DFT results

Task: estimate the r2SCAN+rVV10 fit to orders, Monte Carlo result for CrMoI6 (R3, rhombohedral).
Answer: TC from Jij fitted to energies of spin configurations 82 K

Q: What does hybrid DFT (HSE06) give for CsNaO (P4/nmm, tetragonal)?
A: The calculated Eg^dir is 2.60 eV, the ρ is 4.25 g cm⁻³ and the energy relative to competing phases is 29 meV atom⁻¹.

Q: What does DFT (r2SCAN) give for KBaLaTiO5 (P4/nmm, tetragonal)?
A: The calculated Eg^dir is 4.09 eV.

Q: What does PBE0 give for sodium azide (NaN3) (P3_121, trigonal)?
A: The calculated VBM–CBM gap is 6.67 eV.

Q: What does r2SCAN+rVV10 give for Na2PbS2 (Pbcn, orthorhombic)?
A: The ρ is 4.30 g cm⁻³ and the E_coh is 3.26 eV atom⁻¹.

Task: estimate the DFT (r2SCAN) result for Fe6Ga3As (P-6m2, hexagonal) (remark: the magnetic order is undecided).
Answer: largest atomic magnetic moment 2.82 μ_B, spontaneous magnetization 0.00 T, spin polarization ratio at the Fermi energy (absolute value) 0.0 % and energetic preference for ferromagnetism over the lowest-lying alternative ordering -1 meV per magnetic atom

Task: estimate the r2SCAN0 result for rubidium hexafluorosilicate (Rb2SiF6) (Fm-3m, cubic).
Answer: formation enthalpy -3.51 eV atom⁻¹
Measurements on Rb2SiF6 (Fm-3m) find a formation enthalpy of -2838 kJ/mol (single crystal, 298 K).

Task: estimate the DFT (r2SCAN) result for AgSnF6 (P-1).
Answer: ρ 4.86 g cm⁻³, energy relative to competing phases -33 meV atom⁻¹ and E_coh 3.60 eV atom⁻¹